Computed values

| compound | space group | case | functional | result | experiment |
|---|---|---|---|---|---|
| moissanite-6H (carborundum) | - | start: r²SCAN | G₀W₀@r2SCAN | minimum direct band gap E_g (G0W0 on r2SCAN) 4.46 eV | SiC (cubic, F-43m): smallest direct gap = 6.0 eV (300 K) |
| triclinic BaIrO5 | P-1, triclinic | - | r2SCAN+rVV10 | largest site-resolved magnetic moment 0.24 μB; J_s 0.00 T; ferromagnetic stabilization energy relative to the lowest competing magnetic order -26 meV per magnetic atom | - |
| tetragonal CaAgReO5 | P4/nmm, tetragonal | - | r²SCAN | formation energy per atom -1.90 eV per atom | - |
| V11S21 | R-3 | - | r²SCAN | formation energy per atom -1.05 eV per atom | - |